Computed values

Crystal, Case, Theory, Remark, Result
"Ge(OH)3–OGe(OH)3 + H3O⁺(aq) (Ge–O acid hydrolysis, GeO2 cluster model)", "no additional explicit waters, 1 M etchant, associative pathway", ωB97M-V/C-PCM//B3LYP-D4, this method missed its lab check; the change with temperature is unreliable; with so few waters the barrier may be far off, log10 of the reaction rate per bond in 1/s from the Eyring equation at 80 °C with 1 M etchant 5.8; log10 of the reaction rate per bond in 1/s from the Eyring equation at 160 °C with 1 M etchant 7.1
α-cristobalite SiO2(101) with 4.9 single silanols per nm², "band of the bend of OH bonded to Si (one mode per cell) at the reacting site before the step Hf-O-H* + GaMe3 → Hf-O-GaMe2* + CH4 (earlier: HfCl4 binds at O-H and loses Cl as HCl, then H2O replaces the grafted group's Cl with OH, releasing HCl (three times)), 1.6 nm² cell", PBEsol, not checked against measurements, per-cell infrared absorption intensity for light polarized normal to the surface 21 km/mol
"amorphous mixed oxide of indium, gallium and zinc in the atomic proportions 1:1:4", "Zn atom (bonded to 4 O; to 5 O without the defect; 2.45 Å from the defect) at an O vacancy with one H 4.2 Å away (charge -1; as H on metal; the missing O was bonded to 1 In and 3 Zn; the metals nearest to the vacant site are Ga at 1.5 Å, In at 1.8 Å, Zn at 2.5 Å, Zn at 2.6 Å and Zn at 3.3 Å)", LAK on r2SCAN geometries, "such values missed their lab check; a learned potential made the glass; metals trap two of the electrons, and in HSE06 such forms are almost never as stable as charge +1", ⁶⁷Zn quadrupolar coupling constant C_Q 29.6 MHz
hydroxyl-terminated alpha-Al2O3(1-102) with 4.1 terminal and 4.1 bridging OH groups per square nanometer, "surface O atom (bonded to H and Al, and to Si of the adsorbate; donating an H bond to Cl; 0.2 Å above the adsorbate-free surface's top heavy atom) beside reacted SiCl4 (split into Cl3Si (on O) and Cl (on Al)), areal coverage of 0.82 per square nanometer", PBEsol ΔSCF on r2SCAN+rVV10 geometries, "its lab check passed, but had no case like this; other products may be lower", BE(O 1s) relative to E_vac of the surface prior to adsorption (single-line experimental calibration) 538.50 eV; O 1s binding energy shift relative to the substrate peak 2.63 eV
"aqueous Sn-O scission with H2O2 as the etching species (no O-O cleavage, SnF3-OSn(OH)3 cluster for SnO2)", "microsolvated by 3 extra waters, 1 mol/L etchant, metal binds the entering ligand first", ωB97M-V/C-PCM//B3LYP-D4, "this method missed its lab check; includes the metal's uptake of water; the metal may hold too few waters; forms with a further bridge, which can be much lower, were left out", "Gibbs free energy of the reactant complex relative to the separated reactants at 25 °C -153.4 kJ mol⁻¹; Gibbs free energy change at 25 °C from the separated reactants to transition state 1 (Sn-O bond-forming step) -115.0 kJ mol⁻¹; ΔG of the first intermediate (bond unbroken, new non-aqua ligand on the metal) vs. separated reactants at 25 °C -140.1 kJ mol⁻¹; free energy of the second transition state (2 hydrogen transfers) with respect to the isolated reactants at 25 °C -103.8 kJ mol⁻¹; Gibbs free energy of the second intermediate (bond intact, new non-water ligand on the metal) relative to the separated reactants at 25 °C -160.4 kJ mol⁻¹; ΔG(TS3, Sn–O cleavage) vs. separated reactants at 25 °C -103.9 kJ mol⁻¹"
interstitial C near the interface of SiO2 on 4H-SiC(1-100), "0.9 Å into the 4H-SiC from interface 1, bonded to 3 C at charge +2, bonded to 3 C + 1 Si at charge -2", HSE06, one site in one model; includes a wider rearrangement of the stack; the defect moves or rebonds away from this site; this method missed its lab check, (+1/0) charge transition level above the VBM of amorphous SiO2 3.73 eV; conduction band minimum of amorphous SiO2 minus the (+1/0) charge transition level 3.74 eV; 0/-1 CTL referenced to the 4H-SiC VBM 2.93 eV; (0/-1) level below EC of 4H-SiC 0.20 eV; (0/-1) charge transition level above the VBM of amorphous SiO2 5.08 eV; conduction band minimum of amorphous SiO2 minus the (0/-1) charge transition level 2.39 eV
"rearranged form of bare monoclinic HfO2(001), then modified (O replaced by 2 Cl: 2.8 per nm²)", "recoil ejection of HfCl2 from the surface, kick along the outward normal to the group HfCl2 as a whole with ligands that it shared with its neighbours, which has 3 Hf-O and 2 Cl-Hf bonds to the surface and whose Hf lies 2.27 Å below the highest atom, 1.06 nm² cell at 0 K", r2SCAN, not checked against measurements, energy to remove a neutral HfCl2 fragment to infinity without any relaxation 14.94 eV
a-InGaZnO4 at a low density of 5.53 g/cm³, "O atom (bonded to 2 In and 1 Ga; 3.54 Å from the defect) at interstitial H (charge +1; as a hydroxyl; nearest metals In at 2.7 Å, In at 2.8 Å, In at 3.0 Å, Ga at 3.2 Å and Ga at 3.3 Å)", r2SCAN, such values missed their lab check; a learned potential made the glass; includes a lasting rearrangement of the glass, oxygen-17 quadrupolar coupling C_Q 4.18 MHz; EFG asymmetry parameter η 0.47